Calculated properties

Task: estimate the GGA-PBEsol result for BaPbAl4S8 (space group P422, no. 89) (+3% biaxial strain in the (100) plane).
Answer: total energy per atom referenced to zero strain 11.36 meV atom⁻¹ and direction-averaged in-plane stress σ_ip (positive for tension) 2.522 GPa

Q: What does PET-MAD-S 1.6+D3(BJ) (machine-learned potential) give for ordered BiSbSe0.5Te2.5 (space group Cm, no. 8) (+1.5% shear strain between [100] and [010])?
A: The total energy per atom referenced to zero strain is 0.511 meV atom⁻¹ and the shear stress component is 0.329 GPa.

Q: What does PET-OMat-S (machine-learned potential) give for Li2Si3O7 (space group Pbcm) (+0.8% uniaxial strain along [100])?
A: The total energy per atom referenced to zero strain is 0.203 meV atom⁻¹ and the axial stress under uniaxial loading (tensile positive) is 0.671 GPa.

Q: What does vdW-DF2 give for MgAg2SnSe4 (space group I-42m) (+1.5% biaxial strain in the (110) plane, other dimensions held)?
A: The total energy per atom referenced to zero strain is 3.419 meV atom⁻¹ and the direction-averaged in-plane stress σ_ip (positive for tension) is 1.192 GPa.

Q: What does CHGNet 0.3.0+D3(BJ) (machine-learned potential) give for WS2 (space group P-6m2) (+1.5% biaxial strain in the (0001) plane, other dimensions held)?
A: The total energy per atom referenced to zero strain is 6.176 meV atom⁻¹ and the direction-averaged in-plane stress σ_ip (positive for tension) is 3.430 GPa.

Task: estimate the GGA-PBEsol result for Cd2Hg4Se3S3 (space group P1, no. 1) (-1% biaxial strain in the (010) plane).
Answer: total energy per atom referenced to zero strain 1.369 meV atom⁻¹ and direction-averaged in-plane stress σ_ip (positive for tension) -0.765 GPa

Q: What does BEEF-vdW give for ordered Mg0.875Zn0.125 (space group P-6m2, no. 187) (+0.5% uniaxial strain along [1-100])?
A: The total energy per atom referenced to zero strain is 0.061 meV atom⁻¹ and the axial stress under uniaxial loading (tensile positive) is 0.319 GPa.

Q: What does MACE-MPA-0+D3(BJ) (machine-learned potential) give for FeGa3 (space group P4_2/mnm, no. 136) (+1.5% uniaxial strain along [100])?
A: The total energy per atom referenced to zero strain is 1.445 meV atom⁻¹ and the axial stress under uniaxial loading (tensile positive) is 2.047 GPa.

Q: What does PET-OMat-S+D3(BJ) (machine-learned potential) give for Na3TaF8 (space group C2/c, no. 15) (+2% biaxial strain in the (100) plane, other dimensions held)?
A: The total energy per atom referenced to zero strain is 2.933 meV atom⁻¹ and the direction-averaged in-plane stress σ_ip (positive for tension) is 1.800 GPa.

Task: estimate the N12 result for LaSc3As4Se4 (space group Pm) (+1.5% biaxial strain in the (010) plane).
Answer: total energy per atom referenced to zero strain 3.439 meV atom⁻¹ and direction-averaged in-plane stress σ_ip (positive for tension) 1.983 GPa

Task: estimate the PET-MAD-S 1.6 (machine-learned potential) result for LuNiIn2 (space group Cmcm, no. 63) (+2.4% biaxial strain in the (001) plane, other dimensions held).
Answer: total energy per atom referenced to zero strain 11.79 meV atom⁻¹ and direction-averaged in-plane stress σ_ip (positive for tension) 3.826 GPa

Q: What does PET-OMAD-S (machine-learned potential) give for ordered PbS0.4Se0.4Te0.2 (space group C2/m, no. 12) (-0.75% uniaxial strain along [010])?
A: The total energy per atom referenced to zero strain is 0.625 meV atom⁻¹ and the axial stress under uniaxial loading (tensile positive) is -0.956 GPa.

Task: estimate the GGA-PBEsol result for RbAuF6 (space group R-3) (-0.5% biaxial strain in the (0001) plane).
Answer: total energy per atom referenced to zero strain 0.423 meV atom⁻¹ and direction-averaged in-plane stress σ_ip (positive for tension) -0.185 GPa

Task: estimate the r²SCAN result for Pt4Ag3Sn (space group I4/mmm, no. 139) (-2.4% biaxial strain in the (110) plane).
Answer: total energy per atom referenced to zero strain 13.92 meV atom⁻¹ and direction-averaged in-plane stress σ_ip (positive for tension) -5.506 GPa

Task: estimate the Stillinger-Weber (force field) result for HgZn3S2Se2 (space group R3m) (+2% biaxial strain in the (0001) plane, other dimensions held).
Answer: total energy per atom referenced to zero strain 8.863 meV atom⁻¹ and direction-averaged in-plane stress σ_ip (positive for tension) 3.115 GPa

Task: estimate the rev-vdW-DF2 result for ZrMo3S8 (space group Imm2, no. 44) (-2% biaxial strain in the (010) plane).
Answer: total energy per atom referenced to zero strain 11.78 meV atom⁻¹ and direction-averaged in-plane stress σ_ip (positive for tension) -5.053 GPa

Task: estimate the CHGNet 0.3.0 (machine-learned potential) result for La4PSbAs2 (space group Cmmm) (-2.25% biaxial strain in the (001) plane).
Answer: total energy per atom referenced to zero strain 5.956 meV atom⁻¹ and direction-averaged in-plane stress σ_ip (positive for tension) -1.400 GPa

Q: What does SevenNet-l3i5 (machine-learned potential) give for Rb4MoS4 (space group P-43m, no. 215) (+3.6% shear strain between [110] and [001])?
A: The total energy per atom referenced to zero strain is 0.491 meV atom⁻¹ and the shear stress component is 0.120 GPa.

Task: estimate the rev-vdW-DF2 result for TaSe2 (space group P-6m2, no. 187) (+3.6% shear strain between [1-100] and [0001]) (remark: doubtful: the cell's symmetry or starting geometry may have kept it from a lower structure).
Answer: total energy per atom referenced to zero strain 1.290 meV atom⁻¹ and shear stress component 0.164 GPa

Q: What does MACE-MPA-0 (machine-learned potential) give for Cu2CdSnTe4 (space group I-42m) (+1.2% biaxial strain in the (110) plane)?
A: The total energy per atom referenced to zero strain is 2.027 meV atom⁻¹ and the direction-averaged in-plane stress σ_ip (positive for tension) is 0.860 GPa.

Q: What does r²SCAN give for Ni3ZnO7 (space group R-3) (+2% biaxial strain in the (0001) plane, other dimensions held)?
A: The total energy per atom referenced to zero strain is 10.23 meV atom⁻¹ and the direction-averaged in-plane stress σ_ip (positive for tension) is 8.169 GPa.

Task: estimate the MACE-MPA-0 (machine-learned potential) result for CrCo7 (space group P4/mmm) (-1.5% biaxial strain in the (001) plane).
Answer: total energy per atom referenced to zero strain 4.904 meV atom⁻¹ and direction-averaged in-plane stress σ_ip (positive for tension) -5.080 GPa

Q: What does PET-MAD-S 1.6 (machine-learned potential) give for Cs2PtI6 (space group Fm-3m, no. 225) (+1.5% biaxial strain in the (111) plane, other dimensions held)?
A: The total energy per atom referenced to zero strain is 1.244 meV atom⁻¹ and the direction-averaged in-plane stress σ_ip (positive for tension) is 0.302 GPa.

Task: estimate the PET-OMat-S (machine-learned potential) result for V2PdSi2 (space group P4/mbm, no. 127) (-0.75% biaxial strain in the (001) plane).
Answer: total energy per atom referenced to zero strain 1.088 meV atom⁻¹ and direction-averaged in-plane stress σ_ip (positive for tension) -1.712 GPa

Task: estimate the MACE-MPA-0 (machine-learned potential) result for Sr7In3O2 (space group Cmmm) (+2% uniaxial strain along [100]).
Answer: total energy per atom referenced to zero strain 1.554 meV atom⁻¹ and axial stress under uniaxial loading (tensile positive) 0.851 GPa

Task: estimate the CHGNet 0.3.0 (machine-learned potential) result for NbPt3 (space group I4/mmm) (-1.2% biaxial strain in the (001) plane).
Answer: total energy per atom referenced to zero strain 0.993 meV atom⁻¹ and direction-averaged in-plane stress σ_ip (positive for tension) -0.884 GPa

Q: What does PET-MAD-S 1.6 (machine-learned potential) give for AgCuBi (space group I4/mmm) (+1.2% uniaxial strain along [100])?
A: The total energy per atom referenced to zero strain is 0.613 meV atom⁻¹ and the axial stress under uniaxial loading (tensile positive) is 0.805 GPa.

Q: What does r²SCAN+D3(BJ)-ATM give for C2N2S (space group Pbca, no. 61) (+2% biaxial strain in the (100) plane)?
A: The total energy per atom referenced to zero strain is 0.855 meV atom⁻¹ and the direction-averaged in-plane stress σ_ip (positive for tension) is 0.378 GPa.

Q: What does SevenNet-l3i5 (machine-learned potential) give for Cd2Pb3Sn3S8 (space group Pmm2, no. 25) (+1.5% uniaxial strain along [100])?
A: The total energy per atom referenced to zero strain is 0.823 meV atom⁻¹ and the axial stress under uniaxial loading (tensile positive) is 0.710 GPa.

Task: estimate the PET-OMAD-S+D3(BJ) (machine-learned potential) result for ilmenite CdSnO3 (space group R-3) (-1% uniaxial strain along [11-20]).
Answer: total energy per atom referenced to zero strain 0.630 meV atom⁻¹ and axial stress under uniaxial loading (tensile positive) -1.558 GPa

Task: estimate the r²SCAN result for Hf2NiCu3AlGa (space group P3m1) (+1.5% biaxial strain in the (0001) plane) (remark: doubtful).
Answer: total energy per atom referenced to zero strain 6.083 meV atom⁻¹

Task: estimate the HSE result for ordered FrZn0.5Cd0.5As (space group P-6m2, no. 187) (+1.5% biaxial strain in the (0001) plane, other dimensions held).
Answer: total energy per atom referenced to zero strain 4.624 meV atom⁻¹ and direction-averaged in-plane stress σ_ip (positive for tension) 1.347 GPa